ordered W<sub>0.5</sub>Mo<sub>0.5</sub>(100) slab (space group Cmmm), 7.9 Å thin film; PBE; work function Φ: 4.04 eV
alpha-ZrSi (space group Pnma), (010) surface, 7.5 Å film; PW91; work function Φ: 3.56 eV